Simulation summary

formula; symmetry; case; functional; remark; result
HfN; Fm-3m; Mn migration by the vacancy mechanism, on Hf's site, paired with a vacancy of Hf; r2SCAN; "not checked against measurements; activation energies built on it missed their lab check"; "3D migration barrier 3.70 eV; highest transition-state energy among the impurity hops, referenced to the ground-state impurity–vacancy complex 1.36 eV"
theta-alumina; C2/m; Hf atom occupying an Al lattice site, minimum-energy configuration at every charge state; r2SCAN; not checked against measurements; "lowest principal value of the force dipole tensor at defect charge q = +1, Fermi level at the top of the valence band (positive when it dilates the crystal) 11.7 eV; intermediate principal double-force moment of the defect (elastic dipole, positive = expansive), charge +1, Fermi level at the top of the valence band 14.0 eV; most positive principal value of the elastic dipole tensor for charge state +1, Fermi level pinned at the VBM (positive for an expansive defect) 16.0 eV"
zinc-blende AlAs; F-43m; Ni on Al's site; r²SCAN with HSE06 band edges; "such peaks were too low in GaN; this method missed its lab check on levels"; photoluminescence peak energy for radiative recombination of a conduction-band electron with the defect in charge state 0 1.01 eV
amorphous SiO2 surface with an OH density of 4.1 nm⁻²; -; "reaction [C5H13O2Si]* + Ru(tmm)(CO)3 → [C5H13O2Si]Ru(tmm)(CO)2* + CO (Ru(tmm)(CO)3 = tricarbonyl(trimethylenemethane)ruthenium) at a full inhibitor layer of trimethoxy(propyl)silane (bound by Si(nPr)(OMe)3 + H* → SiC5H13O2* + CH4O; 2.8 per nm²), supercell area of 1.45 nm²"; ωB97M-V//r²SCAN+rVV10; "not checked against measurements; one patch of a glass that a learned potential made; the slab has a lower form"; energy of the adsorbed products relative to the separated reactants 0.78 eV
amorphous HfO2 surface with an OH density of 6.7 nm⁻²; -; "reaction Hf(NMe2)4 → HfC8H24N4(H)* (in which the surface's O-H bond parts, with what it took from the surface in brackets; Hf(NMe2)4 = tetrakis(dimethylamido)hafnium) at a full inhibitor layer of aniline (bound by aniline + OH* → C6H6N* + H2O; 4.2 per nm²), supercell area 1.19 nm², p_gas = 10 Pa"; transition-state theory on ωB97M-V//r²SCAN+rVV10; "not checked against measurements; a product has no bond to the surface, and might desorb; one patch of a glass that a learned potential made; the product can fall back, so it assumes a further step that takes 1 s; with estimated vibrations"; "common logarithm of the net per-site reaction rate in s⁻¹ at 150 °C, competition from other reactions ignored -16.3; common logarithm of the net per-site reaction rate in s⁻¹ at 250 °C, competition from other reactions ignored -17.2; common logarithm of the net per-site reaction rate in s⁻¹ at 350 °C, competition from other reactions ignored -17.8"
reaction MoOCl4(g) + 2 Si2Cl6(g) + 5 H2(g) → MoSi2(s) + SiCl4(g) + SiCl3OH(g) + 9 HCl(g); -; -; rev-vdW-DF2; this method missed its lab check, putting depositions too far uphill; "electronic energy of reaction 2.04 eV; thermodynamic driving force as ΔG of reaction at 200 °C, each gas at 1 bar -0.04 eV; thermodynamic driving force as ΔG of reaction at 300 °C, each gas at 1 bar -0.48 eV; thermodynamic driving force as ΔG of reaction at 400 °C, each gas at 1 bar -0.92 eV"
zinc-blende aluminum phosphide; -; Sn atom occupying an Al lattice site; DD-RSH-CAM; -; "shortest Sn–P bond length, q = +1 2.49 angstrom; Δr(Sn) from the lattice site, q = +1 0.03 angstrom"
O-site F dopant in amorphous InGaZnO (In/Ga/Zn = 4/2/3); -; O site with nearest neighbors before doping at 1.92, 1.99, 2.00 Å (Zn) and 2.17 Å (In), EC − EF = 0, energies referred to ½F2 and ½O2; HSE06; "a learned potential made the glass; not checked against measurements; one site in one model; includes a lasting rearrangement of the glass"; formation energy in charge state -1 0.17 eV
wurtzite GaN doped with Sc (50% of all cation sites), with the dopants restricted to alternating c-planes; -; unstrained Ga24Sc24N48 supercell; r²SCAN+rVV10; -; "mean atomic charge of Sc from Bader analysis 1.88 e; mean atomic charge of Ga from Bader analysis 1.61 e; mean atomic charge of N from Bader analysis -1.75 e"
low-density amorphous InGaZnO4 (5.24 g/cm³); -; "Zn atom (bonded to 4 O; 3.49 Å from the defect) at interstitial H (charge +1; as a hydroxyl; nearest metals Ga at 2.4 Å, Zn at 2.5 Å, Ga at 2.7 Å, Ga at 3.4 Å and Zn at 3.5 Å)"; r2SCAN; "not checked against measurements; a learned potential made the glass; without the cell's charged background, about 0.2 eV higher per unit of positive charge; with the core hole its sign may differ"; "initial-state chemical shift of the Zn 1s binding energy from its mean in the defect-free film -0.17 eV; Zn 1s binding energy shift without final-state effects, relative to the same atom in the absence of the defect -0.04 eV"
Zn/Si co-doped rocksalt GaN with 4.17% Zn and 4.17% Si on the cation sites; -; zero stress, one Ga44Zn2Si2N48 special quasirandom structure (SQS); r2SCAN; not checked against measurements; a-axis lattice parameter 4.212 angstrom
4H-silicon carbide; -; Si self-interstitial, 4H polytype, charge -1, spin 1/2, about C1 symmetry, nucleus: Si with 4 C at 1.79 to 1.89 Å, 2.82 Å from the atom with the most spin; r²SCAN on HSE06 geometries; "this charge is never the stable one; the isotropic part lacks core polarization"; "²⁹Si isotropic hyperfine coupling constant -19.1 MHz; anisotropic part b of the silicon-29 hyperfine interaction (where A∥ = a + 2b) -2.02 MHz"
gaseous NbBr; -; name: niobium monobromide; binary-encounter-Bethe (BEB) theory on Hartree-Fock orbitals with an ωB97M-V threshold; "not checked against measurements; Hartree-Fock's electronic state may differ from DFT's"; "maximum total electron-impact ionization cross section 10.2 Å²; electron energy at the ionization cross section maximum 57 eV"
gaseous TaF4(NCO)⁺; -; doublet, cation of: tetrafluoro(isocyanato)tantalum; ωB97X-D3(BJ); -; "Hirshfeld charge of the tantalum atom 1.19 e; min. signed Hirshfeld charge on one F atom -0.13 e; most positive F net atomic charge by Hirshfeld partitioning -0.12 e; Hirshfeld charge on the isocyanato ligand 0.34 e; unpaired spin population on tantalum from Hirshfeld analysis 0.01; minimum Hirshfeld spin population on any F atom 0.00"
amorphous In-Zn oxide (In:Zn = 1:2); -; "O atom (bonded to 2 In and 2 Zn; 3.21 Å from the defect) (the higher in coupling of 2 such) at an O vacancy holding one H (charge -1; as H on metal; the missing O was bonded to 4 In; nearest metals In at 1.9 Å, In at 2.2 Å, In at 2.3 Å, In at 2.7 Å and Zn at 2.9 Å)"; r2SCAN; "such values missed their lab check; a learned potential made the glass; it may ionize in a larger cell; metals trap two of the electrons, and in HSE06 such forms are almost never as stable as charge +1"; "oxygen-17 quadrupolar coupling C_Q 3.32 MHz; η (EFG) 0.31"
GaN (gallium nitride); -; Cu interstitial defect; DD-RSH-CAM + a hydrogenic model with r²SCAN's band mass; "a lower state may be missing; less sure for a partly filled d or f shell; this method missed its lab check"; "(+/0) CTL above the VBM 3.61 eV; (+/0) CTL below the CBM 0.03 eV"
the reaction BH2OC(CH3)(CHC(CH3)(O))* → acac* + BH2* on Ru(10-15); -; acac: acetylacetonate; harmonic transition-state theory on optB88-vdW//rev-vdW-DF2; the same calculation in rev-vdW-DF2 missed its lab check on barriers; "log10 k_fwd (s⁻¹) at 200 °C 6.4; log10 k_fwd (s⁻¹) at 300 °C 7.7; log10 k_fwd (s⁻¹) at 400 °C 8.6; log10 of the reverse rate constant in s⁻¹ at 300 °C, per site at unit coverages 4.0; log10 of the probability of reaction per surface impingement from the gas at 300 °C 0.0"
the reaction Co(acac)3* + H* → Co(acac)2* + Hacac* on Co/Si-terminated CoSi(100); -; Hacac: acetylacetone (enol), acac: acetylacetonate; r²SCAN+rVV10//rev-vdW-DF2; "this method puts whole depositions too far uphill; the slab's lower magnetic state isn't used"; reaction energy relative to isolated adsorbed species, without coadsorbate interactions -1.13 eV
monolayer WSe2 with an adsorbed Ta_3 cluster; -; most favorable stacked or standing-up configuration; r²SCAN+rVV10; -; "shortest Ta-Ta bond length in the cluster 2.52 angstrom; shortest distance to a surface Se atom 2.45 angstrom; cluster charge by Bader (QTAIM) partitioning 1.31 e; ms of the cluster (Hirshfeld, net) 1.1 Bohr magnetons; E_adh, frozen free-cluster reference (positive = bound) 2.83 eV"
fragmentation of gas-phase SnCl2(NH2)2⁺ to NH2⁺ and neutral SnCl2(NH2); -; -; ωB97M-V//ωB97X-D3(BJ); not checked against measurements; fragmentation energy at 0 K 4.86 eV
Cu2O; Pn-3m; interstitial Na; HSE06; this charge state isn't settled; shortest Na–O bond length, q = -1 2.24 angstrom
MnP-type NiSi; Pnma; Sn on Ni's site; PBEsol; not checked against measurements; "minimum principal component of the elastic dipole tensor (positive = expansive) 14.5 eV; P2, elastic dipole tensor eigenvalue with P1 ≤ P2 ≤ P3 (positive for expansion) 20.5 eV; largest principal value of the elastic dipole tensor (positive for lattice expansion) 22.4 eV"
Si44N62H26 supercell representing amorphous SiN:H with 20 at% H; -; reaction Si-N + H2O → Si-OH + H-N of one molecule with one Si-N bond, at one 1.79 Å bond picked for a low transition state and for a low product, with the attacked Si bonded to 1 H and 3 N, and the leaving N to 1 H and 2 Si at angles of 109° and 136° to the bond; r²SCAN+rVV10; "the glass is a bond-switching model; includes a lasting rearrangement of the glass"; "ΔZPE of the pre-reaction complex (vs. free molecule + bare glass) 0.10 eV; ZPE(TS) − ZPE(free gas) − ZPE(empty glass) 0.03 eV; ZPE(products) − ZPE(free reactant molecule) − ZPE(empty glass) 0.15 eV"
the gas-phase silylation NiCl2 + SiH4 → Ni(SiH3)Cl + HCl; -; -; transition-state theory with Eckart tunneling on CCSD(T)//ωB97X-D3(BJ); "not checked against measurements; a large T1 diagnostic; its basis overbinds saddles with such heavy atoms, so the barrier is probably too low"; "log10(k∞/cm³ molecule⁻¹ s⁻¹) at 100 °C -28.2; log10(k∞/cm³ molecule⁻¹ s⁻¹) at 200 °C -24.6; log10(k∞/cm³ molecule⁻¹ s⁻¹) at 300 °C -22.2; log10(k∞/cm³ molecule⁻¹ s⁻¹) at 400 °C -20.5"